Calculations on the (100) surface of Sb2OS2 (Cmc21) (7.7 Å film) with DFT-HSE06 (remark: doubtful: the cells may differ in a second way, such as a distortion that only some of them made, so their differences needn't come from the stated change) yield an ionization potential (IP) of 5.78 eV.
Calculations on the monoclinic Si (001) surface (P2₁/m) (hydrogen-terminated film, 15.7 Å thick) with DFT-r2SCAN yield an ionization potential (IP) of 4.37 eV.